Lu2C3N6 (space group C2/m) | MS1 | E_f: -0.76 eV atom⁻¹
Ta2ZrTiN4 (space group P3m1) | WC (remark: doubtful: it includes the strain energy of another functional's geometry) | E_f: -1.55 eV atom⁻¹
Rh₂AuAl (space group #123) | optB88-vdW (remark: doubtful: it includes the strain energy of another functional's geometry) | E_f: -0.36 eV atom⁻¹
MnSi (space group #221) | MS-PBEl | E_f: -0.23 eV atom⁻¹ [observed: MnSi (P213): formation enthalpy = -58.62 kJ/mol]
Hg₃SSe₂ (space group #119) | GGA-PBEsol | E_f: -0.20 eV atom⁻¹
Ta₄NbW₅ (space group #123) | PET-OMAD-S (machine-learned potential) | E_f: -0.06 eV atom⁻¹
GaAl3PBi3 (space group Cm) | LDA | E_f: -0.02 eV atom⁻¹
MgGa₂SiSb₄ (space group #121) | GGA-PBEsol | E_f: -0.06 eV atom⁻¹
Zr3TiS8 (space group P1) | PET-OMAD-S (machine-learned potential) | E_f: -1.48 eV atom⁻¹
SnGeAs₂ (space group #8) | r2SCAN+D3(BJ) | E_f: -0.05 eV atom⁻¹
Cu2NiZrO4 (space group P2/m) | vdW-DF-cx (remark: doubtful: it includes the strain energy of another functional's geometry) | E_f: -1.65 eV atom⁻¹
AlClBr2 (space group P1) | r2SCAN+D3(BJ) | E_f: -1.58 eV atom⁻¹
Ca2PtP (space group Amm2) | HSE | E_f: -1.05 eV atom⁻¹
Cd₆SSe₂Te₃ (space group #6) | BEEF-vdW (remark: doubtful: it includes the strain energy of another functional's geometry) | E_f: -0.52 eV atom⁻¹
Pd₃PtPb₄ (space group #6) | r2SCAN+SOC (remark: doubtful: it includes the strain energy of another functional's geometry) | E_f: -0.24 eV atom⁻¹
CdHgZn2Te4 (space group I-4) | HSE (remark: doubtful: it includes the strain energy of another functional's geometry) | E_f: -0.53 eV atom⁻¹
Sn₃O₄ (space group #14) | r²SCAN (remark: doubtful: it includes the strain energy of another functional's geometry) | E_f: -1.59 eV atom⁻¹
Sr₃Zn₃Bi₂AsH₃ (space group #146) | PET-OMAD-S (machine-learned potential) | E_f: -0.59 eV atom⁻¹
CuAg₂O (space group #12) | r²SCAN | E_f: -0.16 eV atom⁻¹
ZnCdHgO₃ (space group #1) | HSE | E_f: -0.87 eV atom⁻¹
Rb₄Br₃I (space group #65) | GGA-PBEsol | E_f: -1.80 eV atom⁻¹
Cu₃BiSe₄ (space group #121) | optB88-vdW (remark: doubtful: it includes the strain energy of another functional's geometry) | E_f: -0.18 eV atom⁻¹
Fr2Cs6Te3Se (space group Fmm2) | LDA+SOC (remark: doubtful: it includes the strain energy of another functional's geometry) | E_f: -1.03 eV atom⁻¹
Zr₂O (space group #164) | mBEEF | E_f: -1.88 eV atom⁻¹
Ca₄PAsO (space group #107) | rSCAN (remark: doubtful: it includes the strain energy of another functional's geometry) | E_f: -1.91 eV atom⁻¹
AlGa₃N₂P₂ (space group #156) | LAK (remark: doubtful: it includes the strain energy of another functional's geometry) | E_f: -0.40 eV atom⁻¹
Sc2CaSnO6 (space group R3) | LAK (remark: doubtful: it includes the strain energy of another functional's geometry) | E_f: -3.21 eV atom⁻¹
InGa₃As₂P₂ (space group #38) | GGA-PBEsol | E_f: -0.29 eV atom⁻¹
HfTa₃Ti₆Ir₂ (space group #160) | vdW-DF3-opt2 | E_f: -0.38 eV atom⁻¹
TaRuRhCu (space group #47) | AM05 | E_f: -0.28 eV atom⁻¹
Cd₅HgS₂Te₄ (space group #156) | r²SCAN | E_f: -0.55 eV atom⁻¹
ZrNb₂N₃ (space group #187) | HSE | E_f: -1.41 eV atom⁻¹